Within RPBE on r2SCAN geometries, W at the Si position in Pd2Si (dipalladium silicide) [P-62m] (the lowest of the inequivalent sites) (remark: not checked against measurements) is found to have a solution energy of W relative to bulk W and bulk Si of 3.40 eV.
Within RPBE-D3//r2SCAN+rVV10, CF2 adsorbed on fluorinated rutile GeO2(110) with 5.6 terminal and 5.6 bridging F per nm² (coverage 0.93 per nm², reacted: CF3 (with F from the surface, on Ge)) (remark: not checked against measurements; depends on the slab's thickness; other products may be lower) is found to have a ΔE_ads, reactive, from the gas phase (exothermic < 0) of -1.02 eV.
the gas-phase ion-pair formation e⁻ + Co(EtCp)F → CoF⁻ + EtCp⁺ + e⁻ was studied in B2GP-PLYP-D3(BJ)//ωB97X-D3(BJ) (remark: not checked against measurements; a ground state's spin is unsure), where its 0 K thermochemical limit for the reaction equals 9.92 eV.
Within ωB97X-D3(BJ), the gas-phase ligand exchange MoH2(EtCp)2 + Zn(C2H5)2 → MoH(C2H5)(EtCp)2 + ZnH(C2H5) is found to have a R_Mo–H (reacting bond in reactant 1) of 1.67 Å, a Mayer bond order of the reacting Mo-H bond in the first reactant of 0.84, an atomic charge of Mo in the first reactant from Hirshfeld population analysis of 0.35 e, a length of the reacting Zn–C bond in the second reactant of 1.96 Å, a Mayer's bond order for the reacting zinc-carbon bond in the second-listed reactant of 0.97 and a q(Zn) (Hirshfeld, second reactant) of 0.48 e.